formula  space group  theory  result
cubic Ba2TiIrO6  Fm-3m, No. 225  r²SCAN  highest NQR line (O) 1.73 MHz
tetragonal YW2Si2C  P4/mmm, No. 123  r²SCAN  shear modulus 101 GPa; Young's modulus 260 GPa; Poisson ratio 0.28; density 9.31 g/cm³; hydrostatic bulk modulus 197 GPa; universal anisotropy index 0.75